Calculated properties

1. Ge1 Si2 Sn3 (space group I4̄m2, No. 119), V_Sn (q = 0) (next to 2 Ge and 2 Si), pure-element reservoirs, 30-atom supercell: GGA-PBEsol energy of formation 2.95 eV
2. In2TaNbO8 (space group P2): TM average volume per atom 12.2 Å³/atom
3. Ag1 Au1 Ca1 Pd1(100) surface (space group I4̄m2, No. 119), 8.3 Å thin film: optB88-vdW density of states within about 0.2 eV of the Fermi energy 0.418 states/eV per atom
4. Mo3ReS4Se4 (space group Imm2), W substituting for Mo (next to 4 S and 2 Se), 1 in 6: rVV10 substitution energy 0.31 eV